Calculated properties

| Crystal | System | Method | Remark | Result |
|---|---|---|---|---|
| non-crystalline Ga$_{2}$O$_{3}$ | O atom (bonded to 3 Ga; 3.44 Å from the defect) at an O vacancy holding one H (charge +1; as H on metal; the missing O was bonded to 3 Ga; nearest metals Ga at 1.7 Å, Ga at 1.8 Å, Ga at 2.4 Å, Ga at 3.0 Å and Ga at 3.1 Å) | r2SCAN | not checked against measurements; a learned potential made the glass; includes a lasting rearrangement of the glass; without the cell's charged background, about 0.2 eV higher per unit of positive charge; with the core hole its sign may differ | O 1s binding energy shift in the initial-state approximation, relative to the O mean in the pristine film 0.04 eV; O 1s BE shift (initial state only, same atom, defective minus pristine) -0.03 eV |
| bare Mo(110) | reaction MoO2Cl2 → MoO2Cl* + Cl* at a full inhibitor layer of hexanethiol (bound by HexSH → C6H13* + S* + ½ H2; 2.6 per nm²), less one molecule per cell,, 1.54 nm² cell, gas at 10 Pa | transition-state theory on r2SCAN+rVV10 | not checked against measurements; an upper limit; with estimated vibrations | log10 of the site-normalised net rate (s⁻¹) at 250 °C, parallel reactions not considered 4.2; log10 of the site-normalised net rate (s⁻¹) at 400 °C, parallel reactions not considered 4.2; log10 of the site-normalised net rate (s⁻¹) at 550 °C, parallel reactions not considered 4.1 |